| Crystal | System | Functional | EA [eV] |
|---|---|---|---|
| Zr2Sn2Se5S3 | two-dimensional crystal | LAK | 6.04 |